Computed values

[r²SCAN] an O vacancy with added 2 H near the interface of amorphous HfO2 on amorphous SiO2, 0.8 Å into the amorphous SiO2 from interface 1 (remark: one site in one model; the passivant doesn't stay bonded at the defect; an unsure charge correction; the same calculation in HSE06 missed its lab check): (+4/+2) charge transition level above the a-HfO2 VBM = 1.04 eV